DFT results

## film of β-Ta2N (10-10) on cubic In2O3 (100)
r²SCAN+rVV10 results
shortest distance across: 1.96 Å

## cubic K3Mo4O12 in Im-3m
r2SCAN results
shear modulus: 133 GPa
Young's modulus: 331 GPa

## β-PbF2 (111) with a fcc Au (110) overlayer, lattice match 2
r²SCAN+rVV10 with HSE06 band edges results
remark: this method failed a lab check: a barrier's change between two metals on one substrate
electron barrier: 2.56 eV
hole barrier: 2.87 eV

## NaSbO3/PbTixGe1−xO3 (x = 0.75), pseudomorphic on LSAT(001)
a dielectric-dependent hybrid + SOC results
remark: this method failed a lab check: barrier for electrons
electron barrier from the first layer into the second: 0.867 eV